DFT results

wurtzite GaN, zinc atom occupying a gallium lattice site (Zn_Ga), charge 0, spin 1/2, about Cs symmetry, nucleus: Ga with 4 N at 1.93 to 1.95 Å, 1.94 Å from the atom with the most spin, mean of 2 alike by HSE06 (remark: the isotropic part lacks core polarization) → ⁶⁹Ga isotropic hyperfine coupling -91.6 MHz, Ga-69 dipolar hyperfine constant A_dip (A∥ = A_iso + 2A_dip) 2.03 MHz